Simulation summary

MgB12H9 (space group #8) | DFT-r2SCAN | energy above the convex hull of competing phases: 28 meV atom⁻¹
Be3P4 (space group #4) | the learned potential PET-MAD, at its own relaxed structure and not DFT's | V0 (MLIP-relaxed structure): 16.10 A^3/atom | E_f (MLIP energies, MLIP-relaxed geometries): -0.286 eV/atom | formation energy with respect to competing phases, with relaxations and energies from the same ML interatomic potential: 91 meV atom⁻¹